Relaxed structures from a DFT study of Nb on Si's site in GeSi3 (P-4m2)

They can include metastable forms and reference structures, such as a clean host or a free molecule. Learned potentials proposed many of the starting structures, and made any amorphous part.

A periodic cell (Ge12NbSi35, charge +1), relaxed in r2SCAN:
48
Lattice="-3.8855 -7.7711 -5.4926 3.8855 -7.7711 5.4926 -7.7711 3.8855 5.4926" pbc="T T T"
Si -5.985 -5.859 -2.681
Si -2 -11.685 -1.45
Si -5.867 -7.831 -1.388
Si -1.953 -7.833 -1.385
Si -5.863 -3.888 -1.392
Si -1.955 -3.888 -1.384
Ge -3.911 -7.798 -0.005
Ge -0.006 -7.805 0
Ge -7.8 -3.919 0.005
Ge -3.908 -3.912 -0.006
Ge -0.004 -3.926 0
Nb -0.015 -13.667 1.382
Si -0.035 -9.751 1.413
Si -3.913 -9.745 1.38
Si -7.789 -5.866 1.388
Si -3.898 -5.854 1.38
Si -0.028 -5.868 1.395
Si -7.742 -1.965 1.375
Si -3.896 -1.974 1.386
Si -0.017 -1.988 1.419
Si 1.917 -9.773 2.71
Si -5.859 -9.748 2.716
Si -1.983 -9.744 2.735
Si -1.966 -5.857 2.734
Si 1.912 -5.87 2.727
Si -9.725 -5.846 2.729
Si -5.838 -5.842 2.718
Si -5.823 -1.974 2.738
Si -1.969 -1.972 2.737
Si -9.584 -1.97 2.824
Si -5.817 -11.704 4.034
Si -5.816 -7.795 4.033
Si 1.877 -7.827 4.04
Si -1.967 -7.802 4.065
Si -5.845 -3.917 4.073
Si -1.97 -3.914 4.069
Si -5.848 -0.033 4.071
Ge -7.795 -7.709 5.394
Ge -7.797 3.711 5.366
Ge -3.904 -7.801 5.472
Ge -0.033 -7.817 5.475
Ge -3.909 -3.921 5.478
Ge -0.034 -3.908 5.474
Ge -3.928 -0.041 5.5
Si -0.061 -5.864 6.844
Si -3.92 -5.864 6.864
Si -3.92 -1.99 6.881
Si -1.978 -5.879 8.207

A periodic cell (Ge12NbSi35, atomic moments summing to 0.7 μB), relaxed in r2SCAN with forces of up to 0.11 eV/Å left:
48
Lattice="-3.8855 -7.7711 -5.4926 3.8855 -7.7711 5.4926 -7.7711 3.8855 5.4926" pbc="T T T"
Si -1.929 -9.705 -2.71
Si -5.959 -5.871 -2.637
Si -1.952 -11.653 -1.384
Si -5.847 -7.815 -1.329
Si -1.913 -7.799 -1.339
Si -5.821 -3.891 -1.349
Si -1.893 -3.881 -1.342
Ge -3.875 -7.781 0.042
Ge -3.853 -3.893 0.031
Ge -3.878 -11.667 0.05
Ge -7.784 -7.804 0.071
Ge 0.024 -7.769 0.068
Ge -7.758 -3.887 0.058
Ge 0.029 -3.884 0.071
Nb 0.006 -13.592 1.444
Si -3.882 -9.722 1.442
Si -7.758 -5.843 1.441
Si -3.855 -5.83 1.424
Si -3.853 -1.963 1.443
Si 0.001 -9.722 1.453
Si 0.024 -5.829 1.451
Si -7.704 -1.946 1.456
Si 0.017 -1.949 1.462
Si -5.824 -9.725 2.794
Si -1.943 -9.732 2.79
Si 1.934 -9.748 2.781
Si -5.793 -5.818 2.76
Si -1.923 -5.842 2.787
Si 1.952 -5.849 2.807
Si -5.776 -1.953 2.797
Si -1.926 -1.96 2.799
Si -9.569 -1.951 2.86
Si -5.801 -11.681 4.113
Si -5.784 -7.755 4.092
Si -1.937 -7.79 4.122
Si 1.924 -7.815 4.113
Si -5.814 -3.899 4.131
Si -1.929 -3.903 4.13
Si -5.819 -0.007 4.129
Ge -7.747 -7.665 5.444
Ge -3.87 -7.786 5.538
Ge -0.001 -7.8 5.536
Ge -3.875 -3.896 5.539
Ge -7.773 3.778 5.457
Si -0.048 -5.854 6.92
Si -3.907 -5.843 6.927
Si -3.887 -1.97 6.955
Si -1.966 -5.847 8.266

A periodic cell (Ge24NbSi71, atomic moments summing to 0.7 μB), relaxed in r2SCAN:
96
Lattice="7.7711 0 -10.9852 3.8855 11.6566 -5.4926 7.7711 3.8855 10.9852" pbc="T T T"
Si 9.712 7.779 -12.392
Si 9.694 11.639 -12.357
Si 13.615 11.634 -12.357
Ge 11.651 7.771 -10.988
Ge 7.757 11.639 -10.963
Ge 11.654 11.656 -10.981
Si 7.769 5.829 -9.583
Si 11.65 5.831 -9.583
Si 7.765 9.694 -9.581
Si 11.654 9.716 -9.58
Si 15.53 13.591 -9.592
Nb 7.777 1.952 -9.511
Si 9.712 5.822 -8.243
Si 9.71 9.71 -8.244
Si 13.597 9.707 -8.24
Si 13.597 13.594 -8.24
Si 9.87 1.942 -8.135
Si 5.8 3.904 -6.857
Si 9.736 3.91 -6.856
Si 5.828 7.765 -6.897
Si 9.711 7.77 -6.9
Si 13.593 7.771 -6.892
Si 5.847 11.639 -6.934
Si 9.706 11.661 -6.902
Si 13.597 11.653 -6.896
Ge 3.868 3.903 -5.46
Ge 7.768 3.885 -5.488
Ge 11.671 3.902 -5.464
Ge 7.772 7.77 -5.497
Ge 11.65 7.774 -5.495
Ge 7.767 11.653 -5.502
Ge 11.649 11.665 -5.507
Ge 15.542 11.659 -5.499
Si 3.886 1.946 -4.089
Si 7.768 1.946 -4.085
Si 3.88 5.849 -4.079
Si 7.773 5.833 -4.088
Si 11.663 5.848 -4.074
Si 3.884 9.722 -4.098
Si 7.769 9.719 -4.093
Si 11.643 9.73 -4.106
Si 15.538 9.72 -4.097
Si 11.67 13.603 -4.089
Si 15.546 13.604 -4.092
Si 5.825 9.717 -2.756
Si 9.71 9.708 -2.753
Si 13.583 9.723 -2.775
Si 17.485 13.604 -2.755
Si 5.824 1.944 -2.75
Si 5.83 5.832 -2.748
Si 9.715 5.828 -2.746
Si 13.601 5.831 -2.746
Si 9.736 13.595 -2.749
Si 13.61 13.597 -2.748
Si 1.965 3.898 -1.444
Si 5.826 3.89 -1.404
Si 9.707 3.886 -1.402
Si 13.574 3.867 -1.44
Si 5.82 7.78 -1.405
Si 9.707 7.772 -1.399
Si 13.574 7.792 -1.432
Si 9.706 11.652 -1.406
Si 13.599 11.654 -1.408
Ge 15.544 7.832 -0.096
Ge 3.881 3.889 -0.009
Ge 7.766 3.885 -0.002
Ge 11.653 3.88 -0.009
Ge 7.763 7.771 -0.002
Ge 11.652 7.775 -0.004
Ge 7.781 11.629 0.019
Ge 11.653 11.651 -0.013
Ge 15.542 11.654 -0.008
Si 3.927 1.948 1.387
Si 7.751 5.832 1.402
Si 11.613 5.831 1.391
Si 7.779 9.701 1.423
Si 11.654 9.716 1.401
Si 11.651 13.597 1.392
Si 5.816 5.827 2.745
Si 9.686 5.826 2.743
Si 13.593 9.704 2.742
Si 9.698 13.58 2.719
Si 13.599 13.577 2.73
Si 13.45 5.83 2.844
Si 9.722 9.7 2.753
Si 5.821 3.887 4.091
Si 9.713 3.885 4.09
Si 9.714 7.768 4.101
Si 9.711 11.654 4.086
Ge 11.65 15.498 5.401
Ge 7.768 3.886 5.487
Ge 7.766 7.769 5.49
Ge 11.654 11.66 5.484
Si 7.765 5.832 6.894
Si 9.711 5.821 8.223
Si 9.715 9.733 8.223

A periodic cell (Ge12NbSi35, net moment 1 μB), relaxed in HSE06:
48
Lattice="-3.8855 -7.7711 -5.4926 3.8855 -7.7711 5.4926 -7.7711 3.8855 5.4926" pbc="T T T"
Si -5.947 -5.812 -2.675
Si -1.969 -11.634 -1.44
Si -5.83 -7.781 -1.393
Si -1.911 -7.793 -1.374
Si -5.852 -3.86 -1.376
Si -1.928 -3.862 -1.38
Ge -3.887 -11.648 0
Ge -3.875 -7.763 0
Ge 0.016 -7.783 0.03
Ge -7.779 -3.87 0.026
Ge -3.882 -3.877 -0.002
Ge 0.015 -3.889 0.019
Nb 0.004 -13.604 1.39
Si -3.895 -9.706 1.395
Si -0.014 -9.729 1.42
Si -7.763 -5.831 1.397
Si -3.867 -5.817 1.388
Si 0.012 -5.835 1.402
Si -7.732 -1.935 1.418
Si -3.87 -1.945 1.401
Si 0.009 -1.935 1.404
Si -5.837 -9.72 2.742
Si -9.711 -5.808 2.731
Si -5.806 -5.82 2.728
Si -1.932 -5.823 2.747
Si -1.934 -1.935 2.743
Si -1.963 -9.71 2.753
Si 1.942 -5.833 2.751
Si -9.591 -1.943 2.832
Si -5.797 -1.945 2.754
Si -5.8 -11.684 4.052
Si -5.799 -7.764 4.06
Si -1.943 -7.768 4.087
Si 1.913 -7.795 4.057
Si -5.827 -3.893 4.089
Si -1.937 -3.877 4.083
Si -5.823 -0.001 4.086
Ge -7.78 -7.674 5.394
Ge -3.882 -7.776 5.499
Ge 0.001 -7.782 5.492
Ge -3.884 -3.886 5.487
Ge -3.888 -0.011 5.505
Si -3.901 -5.83 6.878
Si -0.03 -5.835 6.87
Si -3.896 -1.954 6.893
Si -5.838 -5.851 8.218
Si -1.954 -5.847 8.21
Ge -3.883 -3.991 10.879

A periodic cell (Ge12NbSi35, charge -3), relaxed in HSE06 with forces of up to 0.11 eV/Å left:
48
Lattice="-3.8855 -7.7711 -5.4926 3.8855 -7.7711 5.4926 -7.7711 3.8855 5.4926" pbc="T T T"
Si -5.905 -5.836 -2.695
Si -1.974 -11.639 -1.485
Si -5.867 -7.784 -1.394
Si -1.895 -7.801 -1.373
Si -5.868 -3.886 -1.395
Si -1.898 -3.855 -1.363
Ge -3.879 -7.784 -0.015
Ge 0.028 -7.817 0.048
Ge -7.797 -3.872 0.02
Ge -3.879 -3.879 -0.013
Ge 0.029 -3.862 0.054
Si -0.008 -9.799 1.376
Si -3.888 -9.727 1.38
Si -7.777 -5.83 1.395
Si -3.879 -5.828 1.369
Si -0.004 -5.845 1.388
Si -7.731 -1.94 1.422
Si -3.856 -1.95 1.402
Si 0.013 -1.881 1.382
Nb 0.088 -13.639 1.464
Si -5.822 -9.733 2.722
Si -1.945 -9.736 2.736
Si 1.914 -5.851 2.742
Si -9.717 -5.794 2.727
Si -5.805 -5.82 2.713
Si -1.943 -5.838 2.735
Si -5.785 -1.946 2.74
Si -1.912 -1.935 2.742
Si -9.524 -1.934 2.893
Si -5.827 -11.69 4.025
Si -5.836 -7.768 4.025
Si 1.898 -7.83 4.006
Si -1.951 -7.791 4.061
Si -5.83 -3.896 4.066
Si -1.942 -3.885 4.058
Si -5.832 -0.008 4.072
Ge -7.811 -7.791 5.389
Ge -3.9 -7.796 5.476
Ge 0.002 -7.792 5.476
Ge -3.885 -3.896 5.487
Ge 0.003 -3.897 5.473
Ge -3.906 -0.029 5.528
Si -3.905 -5.854 6.869
Si -0.012 -5.85 6.87
Si -3.912 -1.969 6.909
Si -5.847 -5.889 8.204
Si -1.942 -5.86 8.196
Ge -3.921 -3.926 10.851

A periodic cell (Ge12NbSi35, net moment 1 μB), relaxed in DD-RSH-CAM with forces of up to 0.10 eV/Å left:
48
Lattice="-3.8855 -7.7711 -5.4926 3.8855 -7.7711 5.4926 -7.7711 3.8855 5.4926" pbc="T T T"
Si -5.943 -5.813 -2.678
Si -1.969 -11.634 -1.446
Si -5.829 -7.78 -1.398
Si -1.91 -7.792 -1.381
Si -5.852 -3.861 -1.382
Si -1.928 -3.86 -1.385
Ge -3.886 -11.648 0.001
Ge -3.874 -7.762 0
Ge 0.016 -7.786 0.032
Ge -7.779 -3.871 0.027
Ge -3.882 -3.876 -0.002
Ge 0.015 -3.888 0.021
Nb 0.004 -13.605 1.4
Si -3.896 -9.705 1.4
Si -0.016 -9.733 1.429
Si -7.763 -5.832 1.402
Si -3.866 -5.817 1.393
Si 0.012 -5.836 1.407
Si -7.733 -1.935 1.423
Si -3.871 -1.946 1.406
Si 0.008 -1.931 1.411
Si -5.838 -9.72 2.741
Si -9.711 -5.807 2.731
Si -5.805 -5.821 2.727
Si -1.931 -5.823 2.748
Si -1.935 -1.934 2.743
Si -1.965 -9.71 2.755
Si 1.942 -5.833 2.751
Si -9.594 -1.941 2.83
Si -5.798 -1.946 2.755
Si -5.799 -11.683 4.046
Si -5.797 -7.765 4.054
Si -1.943 -7.768 4.082
Si 1.912 -7.795 4.052
Si -5.829 -3.893 4.084
Si -1.937 -3.876 4.078
Si -5.823 0 4.079
Ge -7.779 -7.678 5.395
Ge -3.882 -7.776 5.5
Ge 0.001 -7.784 5.492
Ge -3.884 -3.886 5.486
Ge -3.888 -0.011 5.504
Si -3.901 -5.829 6.883
Si -0.029 -5.835 6.874
Si -3.897 -1.954 6.898
Si -5.837 -5.851 8.217
Si -1.953 -5.846 8.209
Ge -3.883 -3.989 10.879

A periodic cell (Ge12NbSi35, charge -3), relaxed in DD-RSH-CAM with forces of up to 0.13 eV/Å left:
48
Lattice="-3.8855 -7.7711 -5.4926 3.8855 -7.7711 5.4926 -7.7711 3.8855 5.4926" pbc="T T T"
Si -5.906 -5.836 -2.696
Si -1.975 -11.639 -1.49
Si -5.868 -7.784 -1.399
Si -1.893 -7.803 -1.375
Si -5.869 -3.886 -1.397
Si -1.897 -3.851 -1.364
Ge -3.88 -7.784 -0.016
Ge -7.798 -3.871 0.021
Ge -3.88 -3.878 -0.012
Ge 0.029 -7.821 0.05
Ge 0.03 -3.859 0.057
Si -0.01 -9.807 1.379
Si -3.887 -9.727 1.383
Si -7.777 -5.83 1.396
Si -3.878 -5.828 1.371
Si -0.005 -5.845 1.391
Si -7.729 -1.939 1.424
Si -3.855 -1.95 1.407
Si 0.013 -1.874 1.386
Nb 0.091 -13.641 1.474
Si -5.821 -9.733 2.721
Si -1.945 -9.736 2.738
Si 1.912 -5.852 2.743
Si -9.716 -5.793 2.727
Si -5.805 -5.819 2.712
Si -1.942 -5.838 2.735
Si -5.785 -1.946 2.742
Si -1.911 -1.934 2.743
Si -9.521 -1.933 2.896
Si -5.825 -11.691 4.019
Si -5.836 -7.768 4.02
Si 1.895 -7.831 4.001
Si -1.951 -7.79 4.058
Si -5.832 -3.896 4.063
Si -1.942 -3.885 4.053
Si -5.833 -0.007 4.068
Ge -7.81 -7.8 5.389
Ge -3.901 -7.797 5.475
Ge 0.001 -7.793 5.477
Ge -3.884 -3.895 5.486
Ge 0.004 -3.896 5.473
Ge -3.906 -0.03 5.528
Si -3.907 -5.854 6.87
Si -0.014 -5.85 6.871
Si -3.913 -1.97 6.913
Si -5.847 -5.891 8.202
Si -1.944 -5.861 8.194
Ge -3.92 -3.92 10.848

A periodic cell (Ge12NbSi35, charge +1), relaxed in DD-RSH-CAM:
48
Lattice="-3.8855 -7.7711 -5.4926 3.8855 -7.7711 5.4926 -7.7711 3.8855 5.4926" pbc="T T T"
Nb -3.861 -6.565 -3.593
Si -1.887 -9.753 -2.666
Si -6 -5.696 -2.742
Si -5.807 -7.736 -1.453
Si -1.946 -7.755 -1.444
Si -5.856 -3.819 -1.351
Si -1.874 -11.727 -1.31
Si -1.937 -3.8 -1.327
Ge -0.001 -7.785 0.002
Ge -7.755 -7.738 -0.009
Ge -3.876 -7.748 -0.008
Ge -3.905 -3.895 0.04
Ge -7.794 -3.883 0.05
Ge -0.008 -12.046 0.253
Si -0.049 -9.852 1.367
Si -3.891 -9.707 1.38
Si -7.76 -5.833 1.432
Si -3.911 -5.841 1.438
Si -0.004 -5.799 1.398
Si -7.67 -1.911 1.383
Si -3.87 -1.933 1.402
Si 0.042 -1.824 1.502
Si -5.827 -9.702 2.723
Si -1.96 -9.704 2.733
Si 1.891 -9.747 2.689
Si -1.943 -5.814 2.74
Si -5.85 -5.883 2.813
Si -5.78 -1.946 2.773
Si -1.951 -1.927 2.756
Si -9.522 -1.793 2.783
Si -5.746 -11.682 3.992
Si 1.868 -7.795 3.979
Si -1.939 -7.761 4.06
Si -5.831 -3.904 4.087
Si -1.958 -3.88 4.078
Si -5.818 0.009 4.086
Si -5.902 -7.85 4.175
Ge -3.883 -7.761 5.465
Ge -0.002 -7.787 5.469
Ge -3.895 -3.883 5.495
Ge -0.008 -3.869 5.467
Ge -7.743 0.101 5.528
Si -0.083 -5.828 6.824
Si -3.916 -5.836 6.878
Si -3.88 -1.933 6.873
Si -1.97 -5.866 8.198
Si -5.826 -1.917 8.219
Ge -3.877 -3.909 10.713
